Calculated properties

r²SCAN+rVV10 predicts that cubic Sm3Au3Sb4 (space group I-43d) (remark: without LO-TO splitting) has a highest zone-center phonon of 170 cm⁻¹. r²SCAN+U gives orthorhombic MgFeF4 (space group Cmmm) (at 300 K) a cubic forces at classical thermal displacements percent of harmonic of 21, a four phonon percent of heat carrying phonons scattering of 13 and a tunnelling percent of conductivity of 4. HSE06 gives tetragonal Hf2TiPt4Sb4 (space group I-42m) an electronic permittivity of 15.3, a refractive index of 3.92, a birefringence of 0.106, a reflectance below the gap of 0.352 and an electronic polarisability of 48.6 Å³ per formula unit. r2SCAN gives ilmenite-type lithium niobate (space group R-3) a vibrational free energy (50 K) of 69 meV/atom, a vibrational free energy (100 K) of 67 meV/atom, a vibrational free energy (200 K) of 59 meV/atom, a vibrational free energy (298 K) of 44 meV/atom, a vibrational free energy (600 K) of -39 meV/atom and a vibrational free energy (1000 K) of -204 meV/atom.